Task: estimate the DFT-HSE06 result for interstitial H in amorphous In-Sn oxide (In:Sn = 5:1) (Fermi level at the conduction band minimum, against ½H2) (remark: a learned potential made the glass; not checked against measurements).
Answer: standard deviation over samples of the formation energy at the most stable site (charge +1) 0.08 eV and standard deviation over samples of the formation energy at the most stable site (charge -1, counting only the hydride at -1) 0.30 eV